Simulation summary

When the scandium platinum silicide ScPt2Si2 in No. 12 is calculated with r2SCAN, the G is 65.6 GPa, the tensile modulus is 174 GPa, the Poisson's coefficient ν is 0.33, the mass density is 9.89 g/cm^3, the bulk modulus of elasticity is 168 GPa and the universal anisotropy index A^U is 0.55. When SnY6Te2Se3 in No. 12 is calculated with r2SCAN+rVV10, the G is 41.7 GPa, the tensile modulus is 105 GPa, the Poisson's coefficient ν is 0.26, the mass density is 5.99 g/cm^3, the bulk modulus of elasticity is 72.8 GPa and the universal anisotropy index A^U is 1.6. When the lithium strontium gold oxide LiSr3AuO6 in No. 167 is calculated with r2SCAN, the G is 55.3 GPa, the tensile modulus is 141 GPa, the Poisson's coefficient ν is 0.27, the mass density is 6.19 g/cm^3, the bulk modulus of elasticity is 102 GPa and the universal anisotropy index A^U is 0.10. We ran r2SCAN on intermetallic Mg14InSn in No. 123 and found that its G is 23.7 GPa, its tensile modulus is 59.9 GPa, its Poisson's coefficient ν is 0.27, its mass density is 2.65 g/cm^3, its bulk modulus of elasticity is 42.6 GPa and its universal anisotropy index A^U is 0.11. When MgZn2IrO6 in R3 is calculated with r2SCAN, the G is 71.1 GPa, the tensile modulus is 187 GPa, the Poisson's coefficient ν is 0.32, the mass density is 7.02 g/cm^3, the bulk modulus of elasticity is 167 GPa and the universal anisotropy index A^U is 0.05. We ran r2SCAN on intermetallic W2Rh5Pt in No. 38 and found that its G is 134 GPa, its tensile modulus is 352 GPa, its Poisson's coefficient ν is 0.31, its mass density is 15.7 g/cm^3, its bulk modulus of elasticity is 310 GPa and its universal anisotropy index A^U is 0.06. When intermetallic La2Rh3IrGa4 in No. 115 is calculated with r2SCAN, the G is 50.3 GPa, the tensile modulus is 132 GPa, the Poisson's coefficient ν is 0.31, the mass density is 9.34 g/cm^3, the bulk modulus of elasticity is 113 GPa and the universal anisotropy index A^U is 0.23. When intermetallic NbFeCo in No. 74 is calculated with r2SCAN, the G is 87.3 GPa, the tensile modulus is 226 GPa, the Poisson's coefficient ν is 0.29, the mass density is 8.54 g/cm^3, the bulk modulus of elasticity is 180 GPa and the universal anisotropy index A^U is 0.18. When intermetallic RuRh3 in No. 123 is calculated with r2SCAN, the G is 178 GPa, the tensile modulus is 446 GPa, the Poisson's coefficient ν is 0.25, the mass density is 12.5 g/cm^3, the bulk modulus of elasticity is 296 GPa and the universal anisotropy index A^U is 0.25. We ran r2SCAN on intermetallic MoCuAl2 in No. 123 and found that its G is 95.4 GPa, its tensile modulus is 239 GPa, its Poisson's coefficient ν is 0.25, its mass density is 6.35 g/cm^3, its bulk modulus of elasticity is 161 GPa and its universal anisotropy index A^U is 0.22. When the scandium zirconium antimonide Sc3Zr2Sb3 in No. 193 is calculated with r2SCAN, the G is 50.3 GPa, the tensile modulus is 128 GPa, the Poisson's coefficient ν is 0.27, the mass density is 6.20 g/cm^3, the bulk modulus of elasticity is 93.3 GPa and the universal anisotropy index A^U is 0.20. When the silver vanadium telluride Ag3VTe4 in No. 215 is calculated with r2SCAN+rVV10, the G is 8.2 GPa, the tensile modulus is 21.9 GPa, the Poisson's coefficient ν is 0.33, the mass density is 5.83 g/cm^3, the bulk modulus of elasticity is 21.9 GPa and the universal anisotropy index A^U is 0.56.